{"formula": "SnPb5Te6", "sg": "C2/m, no. 12", "xc": "PBEsol", "V/N [Å³ per atom]": 33.1}
{"formula": "Sr2IrGe", "sg": "Amm2", "xc": "HSE06", "remark": "doubtful: it includes the strain energy of another functional's geometry", "formation enthalpy [eV/atom]": -0.47}
{"formula": "SiGeCl4", "sg": "Pmn21, no. 31", "xc": "LDA", "V/N [Å³ per atom]": 25.6}
{"formula": "In2S2Te", "sg": "Immm, no. 71", "xc": "PBEsol", "Debye temperature from elastic wave velocities [K]": 212.3}
{"formula": "PbSnTi6", "sg": "Amm2, no. 38", "xc": "r2SCAN", "mass per unit volume [g cm⁻³]": 7.036, "nearest-neighbor distance averaged over all atoms [angstrom]": 2.822, "lattice parameter a [angstrom]": 4.761, "b-axis length [angstrom]": 5.765, "lattice parameter c [angstrom]": 10.54, "mean interatomic distance between tin and its 12 nearest neighbouring atoms [angstrom]": 2.956}
{"formula": "InSn2Au", "sg": "P4/mmm, no. 123", "xc": "PBEsol", "bulk modulus K [GPa]": 70}
{"formula": "PbLi2F6", "sg": "P-31m, no. 162", "xc": "TM", "electron effective mass m* [m₀]": 0.80}
{"formula": "Ru4AlSn3", "sg": "Im-3m", "xc": "rMS-RPBEl", "calculated energy gap [eV]": 0.00}
{"formula": "AuGeSb", "sg": "P213, no. 198", "xc": "r2SCAN", "mass per unit volume [g cm⁻³]": 9.735, "nearest-neighbor distance averaged over all atoms [angstrom]": 2.633, "lattice parameter a [angstrom]": 6.439, "average of the 4 shortest interatomic distances from the Ge site [angstrom]": 2.627}
{"formula": "CoKO2", "sg": "P4/nmm, no. 129", "xc": "PBEsol", "remark": "not the ground state", "magnetic moment [μB/atom]": 1.00}
{"formula": "SnTlAgClF5", "sg": "P1, no. 1", "xc": "PBEsol", "static k value": 8.6}
{"formula": "TiSiO4", "sg": "Cmmm, no. 65", "xc": "DD-RSH-CAM", "calculated lowest direct band-gap energy E_dir [eV]": 3.695}
{"formula": "TiPd5Zn", "sg": "P4/mmm", "xc": "HSE06", "bulk modulus K [GPa]": 147}
{"formula": "Sn2Ge4SiC", "sg": "Fmm2, no. 42", "case": "+1.6% [001] uniaxial strain", "xc": "HSE06", "calculated energy gap [eV]": 0.00}
{"formula": "YLiTe2", "sg": "P-3m1, no. 164", "xc": "PET-OMat-S (machine-learned potential)", "remark": "without LO-TO splitting", "top zone-centre optical mode [cm-1]": 271}
{"formula": "Sn2Ge4Si3C3", "sg": "Cm, no. 8", "xc": "PBEsol", "empirically estimated Vickers hardness [GPa]": 7.223, "longitudinal sound velocity vl (polycrystalline) [km/s]": 5.588, "aggregate shear-wave velocity VS [km/s]": 3.078, "Debye temperature from elastic wave velocities [K]": 391.4}
{"formula": "Ru2Cu2Zn3Cd", "sg": "Fmmm", "case": "-1% biaxial strain in the (001) plane", "xc": "SevenNet-0 (machine-learned potential)", "remark": "doubtful: it relaxed to a cell whose proportions differ from the given one's by over 8%", "V/N [Å³ per atom]": 14.1}
{"formula": "Ga4N2AsSb", "sg": "Pmm2, no. 25", "xc": "vdW-DF", "V/N [Å³ per atom]": 20.6}
{"formula": "Ni2VSi2", "sg": "P4/mbm, no. 127", "xc": "SOGGA11", "calculated energy gap [eV]": 0.00}
{"formula": "PtScLaSi2", "sg": "I-4m2, no. 119", "xc": "r2SCAN", "c-axis resistivity scaling figure of merit (ρ0λ) [10⁻¹⁶ Ω m²]": 42.80}
{"formula": "ZrCaGeO5", "sg": "C2/c, no. 15", "case": "+0.8% (001) biaxial strain", "xc": "r2SCAN", "lattice parameter a [angstrom]": 6.896, "b-axis length [angstrom]": 9.221, "lattice parameter c [angstrom]": 7.441, "mass per unit volume [g cm⁻³]": 4.354, "nearest-neighbor distance averaged over all atoms [angstrom]": 1.885, "smallest first-neighbour distance of germanium [angstrom]": 1.755}
{"formula": "Ba3Se2Te", "sg": "P-3m1, no. 164", "xc": "PET-OMAD-S (machine-learned potential)", "remark": "without LO-TO splitting", "top zone-centre optical mode [cm-1]": 142}
{"formula": "WFe2Ni", "sg": "P4/mmm", "case": "at 5 GPa", "xc": "WC", "N(E) within ~0.2 eV of EF [states/eV per atom]": 0.762, "mean Fermi speed [10⁵ m/s]": 2.789, "spin polarisation near the Fermi level [%]": -41.18, "max. atomic spin moment ms [μ_B]": 1.065}
{"formula": "NaTaN2", "sg": "I-42d", "xc": "PBEsol", "electron effective mass m* [m₀]": 0.72}
{"formula": "Pt3Rh", "sg": "I4/mmm, no. 139", "xc": "r2SCAN", "N(E) within ~0.2 eV of EF [states/eV per atom]": 1.798, "mean Fermi speed [10⁵ m/s]": 3.582, "isotropically averaged Drude plasma energy [eV]": 7.642, "unscreened plasma energy in the basal plane [eV]": 7.900, "free-carrier plasma energy in the c direction [eV]": 7.098, "direction-averaged ρλ [10⁻¹⁶ Ω m²]": 3.813}
{"formula": "alpha-PbO2-type GeO2", "case": "+0.75% (001) biaxial strain", "xc": "HSE06", "calculated lowest direct band-gap energy E_dir [eV]": 3.910, "experiment": "unstrained GeO2 (rutile, P42/mnm): band gap = 4.68 eV"}
{"formula": "ZrS", "sg": "P4/nmm, no. 129", "case": "+0.8% (110) biaxial strain", "xc": "PBEsol", "N(E) within ~0.2 eV of EF [states/eV per atom]": 0.677, "total energy per atom referenced to zero strain [meV per atom]": 2.409, "mean in-plane stress (negative in compression) [GPa]": 2.616}
{"formula": "Sr2PbS4", "sg": "P21/m", "xc": "PET-MAD-S 1.6 (machine-learned potential)", "lowest q = 0 optical phonon frequency ν_opt (minus sign if imaginary) [cm-1]": -82.14}
{"formula": "Al2In2SbAs3", "sg": "P-4m2, no. 115", "xc": "PBEsol+D3(BJ)-ATM", "aggregate shear-wave velocity VS [km/s]": 2.396, "Debye temperature from elastic wave velocities [K]": 269.0}
{"formula": "Cr2S3Se", "sg": "P3m1", "case": "at 8 GPa", "xc": "LDA", "remark": "without LO-TO splitting", "top zone-centre optical mode [cm-1]": 533}
{"formula": "TaNb2Cu6In3", "sg": "Cmmm", "xc": "PBEsol", "N(E) within ~0.4 eV of EF [states/eV per atom]": 0.485, "G_VRH [GPa]": 57.84, "Hill-averaged Young's modulus [GPa]": 152.8, "Poisson's ratio (Voigt–Reuss–Hill average)": 0.321, "longitudinal sound velocity vl (polycrystalline) [km/s]": 4.713, "aggregate shear-wave velocity VS [km/s]": 2.419}
{"formula": "Co4Cu5", "sg": "I4/mmm", "xc": "EAM (force field)", "bulk modulus K [GPa]": 134}